* hexagonal MgTaN2 in P6_3/mmc, hexagonal: r2SCAN D_calc 9.34 g/cc, signed distance to the hull of all other phases (positive above) 67 meV atom⁻¹, cohesive energy (E_coh) 6.11 eV/atom, N(EF) 0.32 per eV per atom
* hexagonal Sc2ZrTe3 in P6_3/mmc, hexagonal: r2SCAN D_calc 6.15 g/cc, cohesive energy (E_coh) 4.51 eV/atom, N(EF) 0.77 per eV per atom
* orthorhombic ErSc3O6 in I2_12_12_1, orthorhombic, spin-restricted: r2SCAN D_calc 5.30 g/cc
* tetragonal Ca2Po5Te in P4/mmm, tetragonal: r2SCAN D_calc 7.18 g/cc, signed distance to the hull of all other phases (positive above) 134 meV atom⁻¹, cohesive energy (E_coh) 2.93 eV/atom, N(EF) 0.29 per eV per atom
* tetragonal NaBa2O in I4/mcm, tetragonal: PBEsol D_calc 3.08 g/cc, N(EF) 0.71 per eV per atom
* rhombohedral Li3BiTe3 in R3c, rhombohedral: r2SCAN+rVV10 D_calc 5.13 g/cc, signed distance to the hull of all other phases (positive above) 79 meV atom⁻¹, cohesive energy (E_coh) 2.91 eV/atom
* orthorhombic YbNi4Si in Cmmm, orthorhombic: r2SCAN D_calc 9.17 g/cc, signed distance to the hull of all other phases (positive above) -44 meV atom⁻¹, cohesive energy (E_coh) 4.73 eV/atom, N(EF) 1.30 per eV per atom
* rhombohedral NaAu(CN)2 in R-3m, rhombohedral: r2SCAN D_calc 4.48 g/cc, signed distance to the hull of all other phases (positive above) 133 meV atom⁻¹, cohesive energy (E_coh) 4.99 eV/atom
* hexagonal BaNbTe3 in P6_3/mmc, hexagonal: vdW-DF3-opt2 D_calc 6.45 g/cc, signed distance to the hull of all other phases (positive above) 132 meV atom⁻¹, N(EF) 0.55 per eV per atom
* trigonal Cr2UO6 in P-31m, trigonal: r2SCAN+U D_calc 7.25 g/cc, signed distance to the hull of all other phases (positive above) -18 meV atom⁻¹; vs experiment: Cr2UO6 (phase not stated): density = 7.31 g/cm³ (calculated from X-ray cell, powder X-ray diffraction)
* monoclinic Hf4TiSi3O16 in Cm, monoclinic: r2SCAN+rVV10 D_calc 6.90 g/cc, cohesive energy (E_coh) 7.32 eV/atom
* orthorhombic CsNiF5 in Immm, orthorhombic: r2SCAN+rVV10 D_calc 4.43 g/cc, signed distance to the hull of all other phases (positive above) 61 meV atom⁻¹, cohesive energy (E_coh) 3.59 eV/atom